HSE06 gives Al-for-Si substitution in amorphous HfO₂ and amorphous SiO₂ sandwiched between TiN(001) electrodes with 1.7 extra O per nm² (9.9 Å from the electrode's outer plane at interface 2 (with the amorphous SiO2) and 0.9 Å from the boundary between the oxides, in the amorphous SiO2, at a site bonded to 4 O, 8.6×10¹³ per cm²) (remark: one site in one model; includes a wider rearrangement of the stack; a lone defect's would differ; a hybrid's energy for a metal is a doubtful reference; not checked against measurements) a formation energy at the electrode's Fermi level (against fcc Al and Si) of -2.29 eV.
LAK gives La-substituted Ti site in an a-HfO₂ layer stack contacted by TiN(001) electrodes (0.7 Å from the electrode's outer plane at interface 1, at a site bonded to 5 N + 1 O, 8.6×10¹³ per cm²) (remark: one site in one model; not checked against measurements) a defect formation energy at the Fermi energy of the electrode relative to double-hcp lanthanum and hcp titanium of 2.27 eV.
LAK gives extra H atom at an interstitial site in an Ru(0001)/a-HfO₂/Ru(0001) sandwich (4.2 Å from the electrode's outer plane at interface 1, in the amorphous HfO2, 10.5×10¹³ per cm²) (remark: one site in one model; only one void was searched; not checked against measurements) a defect formation energy, EF set by the metal electrode, μ from the total energy of the H₂ molecule of -0.02 eV.
HSE06 predicts that substitutional Mg_Hf in a Mo(110)/m-HfO₂(010)/Mo(110) stack with 5.6 excess O atoms per nm² (10.6 Å from the electrode's outer plane at interface 2, in the monoclinic HfO2, at a site bonded to 7 O, 9.4×10¹³ per cm²) (remark: one site in one model; includes a wider rearrangement of the stack; a lone defect's would differ; a hybrid's energy for a metal is a doubtful reference; not checked against measurements) has a ΔHf at the metal electrode's Fermi level, hcp Mg and hcp Hf references of 2.38 eV.
r2SCAN predicts that substitutional Al at the Ta site in an amorphous Ta₂O₅ stack between TiN(001) electrodes with 5.2 extra O/nm² (10.0 Å from the electrode's outer plane at interface 1, in the amorphous Ta2O5, at a site bonded to 7 O, 8.6×10¹³ per cm²) (remark: one site in one model; includes a wider rearrangement of the stack; a lone defect's would differ; not checked against measurements) has a formation energy at the electrode's Fermi level (against fcc Al and bcc Ta) of 1.48 eV.
LAK predicts that F on O's site in a stack of amorphous Al2O3 between Ru(0001) electrodes (4.3 Å from the electrode's outer plane at interface 1, in the amorphous Al2O3, at a site bonded to 3 Al, 10.5×10¹³ per cm²) (remark: one site in one model; not checked against measurements) has a formation energy at the metal gate Fermi level, chemical potentials from F₂ and O₂ molecules of -0.27 eV.